PBEsol on rescaled r2SCAN geometries predicts that decohesion at a (110) layer of aluminum atoms substituting for ruthenium in ruthenium aluminide in Pm-3m, No. 221 (1.99 Al per nm² (1 per 4 primitive surface cells), neutral cell, cut between atomic planes 2.11 Å apart, Ru and Al outermost on both faces) (remark: not checked against measurements; may be of another magnetic state) has a change in rigid work of separation per Al atom relative to the pure crystal of -0.90 eV, an ideal cleavage strength (rigid separation, estimated at the opening where the r2SCAN stress peaks) of 32.9 GPa and a peak traction change Δσ_max/σ_max,0 relative to the pure crystal (estimated at the r²SCAN peak opening) of -5.7 %.